Simulation summary

With r2SCAN meta-GGA, we obtain for U4ZrN5 (I4/m, #87) a spin polarization ratio at the Fermi energy (absolute value) of 42 %. With r2SCAN meta-GGA, we obtain for LiCo3Rh4 (P4/mmm, #123) a spin polarization ratio at the Fermi energy (absolute value) of 69 % and an energy advantage of parallel spin alignment over the best alternative arrangement of 223 meV per magnetic atom.